Formula, Space group, Case, Theory, Result, expt.
La₃Sc₂Ga₃O₁₂ garnet, -, temperature: 300, Boltzmann equation in r2SCAN, "κ_l,avg (300 K, phonon BTE, r2SCAN) 6.80 W/(m·K); lattice thermal conductivity along the least conductive direction at room temperature (r2SCAN) 6.80 W/(m·K); ratio of κ_L in the most conductive direction to that in the least conductive at room temperature (Boltzmann transport, r²SCAN) 1.00; mean relative phonon linewidth at room temperature (BTE, r2SCAN) 1.49 %; off-diagonal share of the lattice thermal conductivity at room temperature from r2SCAN Boltzmann transport 11.37 %", -
orthorhombic MgZnSiO₄, "Pnma, #62", temperature: 300, Boltzmann equation in r2SCAN, "κ_l,avg (300 K, phonon BTE, r2SCAN) 4.25 W/(m·K); lattice thermal conductivity along the least conductive direction at room temperature (r2SCAN) 2.70 W/(m·K); ratio of κ_L in the most conductive direction to that in the least conductive at room temperature (Boltzmann transport, r²SCAN) 2.00; mean relative phonon linewidth at room temperature (BTE, r2SCAN) 2.90 %; off-diagonal share of the lattice thermal conductivity at room temperature from r2SCAN Boltzmann transport 13.00 %", -
tetragonal HfGeO₄, "I4₁/amd, #141", temperature: 300, Boltzmann equation in r2SCAN, "κ_l,avg (300 K, phonon BTE, r2SCAN) 12.94 W/(m·K); minimum principal component of κ_ph(300 K) from the BTE at the r²SCAN level 12.24 W/(m·K); ratio of κ_L in the most conductive direction to that in the least conductive at room temperature (Boltzmann transport, r²SCAN) 1.17; mean relative phonon linewidth at room temperature (BTE, r2SCAN) 1.37 %; off-diagonal share of the lattice thermal conductivity at room temperature from r2SCAN Boltzmann transport 2.86 %", -
trigonal Al₄Rh₂O₉, "P-3c1, #165", "temperature: 300, grain: 200", Boltzmann equation in r2SCAN, "κ_l,avg (300 K, phonon BTE, r2SCAN) 25.33 W/(m·K); minimum principal component of κ_ph(300 K) from the BTE at the r²SCAN level 24.53 W/(m·K); ratio of κ_L in the most conductive direction to that in the least conductive at room temperature (Boltzmann transport, r²SCAN) 1.05; mean relative phonon linewidth at room temperature (BTE, r2SCAN) 0.67 %; off-diagonal share of the lattice thermal conductivity at room temperature from r2SCAN Boltzmann transport 2.09 %; isotropically averaged lattice contribution to the thermal conductivity at room temperature for a crystallite size of 200 nm (Boltzmann equation, r2SCAN functional) 14.69 W/(m·K)", -
tetragonal In₃GaN₄, "I-42m, #121", temperature: 300, Boltzmann equation in r2SCAN, "κ_l,avg (300 K, phonon BTE, r2SCAN) 61.85 W/(m·K); minimum principal component of κ_ph(300 K) from the BTE at the r²SCAN level 58.54 W/(m·K); ratio of κ_L in the most conductive direction to that in the least conductive at room temperature (Boltzmann transport, r²SCAN) 1.08; r2SCAN average phonon linewidth-to-frequency ratio at room temperature 0.3 %; off-diagonal share of the lattice thermal conductivity at room temperature from r2SCAN Boltzmann transport 0.18 %", -
rhombohedral Tl₂CuCdScTe₄, "R3m, #160", temperature: 300, Boltzmann equation in r2SCAN, "κ_l,avg (300 K, phonon BTE, r2SCAN) 0.66 W/(m·K); minimum principal component of κ_ph(300 K) from the BTE at the r²SCAN level 0.27 W/(m·K); ratio of κ_L in the most conductive direction to that in the least conductive at room temperature (Boltzmann transport, r²SCAN) 3.21; mean relative phonon linewidth at room temperature (BTE, r2SCAN) 4.97 %; off-diagonal share of the lattice thermal conductivity at room temperature from r2SCAN Boltzmann transport 17.75 %", -
BeAl2SiN4, I-4, "temperature: 300, grain: 20", Boltzmann equation in r2SCAN+rVV10, "κ_l,avg (300 K, phonon BTE, r2SCAN) 137.99 W/(m·K); minimum principal component of κ_ph(300 K) from the BTE at the r²SCAN level 129.92 W/(m·K); ratio of κ_L in the most conductive direction to that in the least conductive at room temperature (Boltzmann transport, r²SCAN) 1.09; mean relative phonon linewidth at room temperature (BTE, r2SCAN) 0.20 %; off-diagonal share of the lattice thermal conductivity at room temperature from r2SCAN Boltzmann transport 0.08 %; mean phonon thermal conductivity κ_ph at room temperature and 20 nm grain size calculated using r2SCAN with van der Waals corrections 20.8 W/(m·K)", -
monoclinic Pd₅P₈S₂, "P2₁/c, #14", temperature: 300, Boltzmann equation in r2SCAN+rVV10, "κ_l,avg (300 K, phonon BTE, r2SCAN) 21.38 W/(m·K); minimum principal component of κ_ph(300 K) from the BTE at the r²SCAN level 4.17 W/(m·K); ratio of κ_L in the most conductive direction to that in the least conductive at room temperature (Boltzmann transport, r²SCAN) 7.58; mean relative phonon linewidth at room temperature (BTE, r2SCAN) 0.42 %; off-diagonal share of the lattice thermal conductivity at room temperature from r2SCAN Boltzmann transport 0.71 %", -
Cu2AuVSe4, P31, temperature: 300, Boltzmann equation in r2SCAN, "κ_l,avg (300 K, phonon BTE, r2SCAN) 1.12 W/(m·K); minimum principal component of κ_ph(300 K) from the BTE at the r²SCAN level 1.09 W/(m·K); ratio of κ_L in the most conductive direction to that in the least conductive at room temperature (Boltzmann transport, r²SCAN) 1.06; mean relative phonon linewidth at room temperature (BTE, r2SCAN) 2.54 %; off-diagonal share of the lattice thermal conductivity at room temperature from r2SCAN Boltzmann transport 8.08 %", -
trigonal Al₂Ta₆O₁₁, "P-3m1, #164", temperature: 300, Boltzmann equation in r2SCAN, "κ_l,avg (300 K, phonon BTE, r2SCAN) 26.04 W/(m·K); minimum principal component of κ_ph(300 K) from the BTE at the r²SCAN level 18.13 W/(m·K); ratio of κ_L in the most conductive direction to that in the least conductive at room temperature (Boltzmann transport, r²SCAN) 1.65; mean relative phonon linewidth at room temperature (BTE, r2SCAN) 0.80 %; off-diagonal share of the lattice thermal conductivity at room temperature from r2SCAN Boltzmann transport 0.80 %", -
rhombohedral BaSrBiI, "R3m, #160", temperature: 300, Boltzmann equation in r2SCAN+rVV10, "κ_l,avg (300 K, phonon BTE, r2SCAN) 1.04 W/(m·K); minimum principal component of κ_ph(300 K) from the BTE at the r²SCAN level 0.78 W/(m·K); ratio of κ_L in the most conductive direction to that in the least conductive at room temperature (Boltzmann transport, r²SCAN) 1.49; mean relative phonon linewidth at room temperature (BTE, r2SCAN) 2.96 %; off-diagonal share of the lattice thermal conductivity at room temperature from r2SCAN Boltzmann transport 5.29 %", -
tetragonal LaN, "I4mm, #107", temperature: 300, Boltzmann equation in r2SCAN, "κ_l,avg (300 K, phonon BTE, r2SCAN) 6.68 W/(m·K); minimum principal component of κ_ph(300 K) from the BTE at the r²SCAN level 6.00 W/(m·K); ratio of κ_L in the most conductive direction to that in the least conductive at room temperature (Boltzmann transport, r²SCAN) 1.17; mean relative phonon linewidth at room temperature (BTE, r2SCAN) 4.90 %; off-diagonal share of the lattice thermal conductivity at room temperature from r2SCAN Boltzmann transport 3.00 %", -
B1 AlN, -, "temperature: 300, grain: 20", Boltzmann equation in r2SCAN, "κ_l,avg (300 K, phonon BTE, r2SCAN) 75.30 W/(m·K); minimum principal component of κ_ph(300 K) from the BTE at the r²SCAN level 75.30 W/(m·K); ratio of κ_L in the most conductive direction to that in the least conductive at room temperature (Boltzmann transport, r²SCAN) 1.00; mean relative phonon linewidth at room temperature (BTE, r2SCAN) 0.81 %; off-diagonal share of the lattice thermal conductivity at room temperature from r2SCAN Boltzmann transport 0.81 %; r2SCAN orientationally averaged lattice thermal conductivity κ_lat for 20 nm grains at room temperature 22.6 W/(m·K)", "AlN (phase not stated): thermal conductivity 185 W/(m K) (ceramic, sintered with 5% YF3, yttrium aluminate second phase)"
hexagonal GaSiAsSe, "P-6m2, #187", temperature: 300, Boltzmann equation in r2SCAN+D4, "κ_l,avg (300 K, phonon BTE, r2SCAN) 36.21 W/(m·K); minimum principal component of κ_ph(300 K) from the BTE at the r²SCAN level 1.17 W/(m·K); lattice thermal conductivity anisotropy κ_max/κ_min at room temperature (dispersion-corrected r2SCAN) 46.0; r2SCAN+vdW average phonon linewidth-to-frequency ratio at room temperature 0.5 %; off-diagonal share of the lattice thermal conductivity at room temperature from r2SCAN Boltzmann transport 0.10 %", -
monoclinic Zn₁₀Ni₃O₁₆, "C2/m, #12", temperature: 300, Boltzmann equation in r2SCAN, "κ_l,avg (300 K, phonon BTE, r2SCAN) 2.28 W/(m·K); minimum principal component of κ_ph(300 K) from the BTE at the r²SCAN level 1.77 W/(m·K); ratio of κ_L in the most conductive direction to that in the least conductive at room temperature (Boltzmann transport, r²SCAN) 1.67; mean relative phonon linewidth at room temperature (BTE, r2SCAN) 4.09 %; off-diagonal share of the lattice thermal conductivity at room temperature from r2SCAN Boltzmann transport 34.66 %", -
P2S3, Pnn2, temperature: 300, Boltzmann equation in r2SCAN+rVV10, "κ_l,avg (300 K, phonon BTE, r2SCAN) 3.81 W/(m·K); minimum principal component of κ_ph(300 K) from the BTE at the r²SCAN level 0.59 W/(m·K); lattice thermal conductivity anisotropy κ_max/κ_min at room temperature (dispersion-corrected r2SCAN) 12.5; r2SCAN+vdW average phonon linewidth-to-frequency ratio at room temperature 1.2 %; off-diagonal share of the lattice thermal conductivity at room temperature from r2SCAN Boltzmann transport 6.00 %", -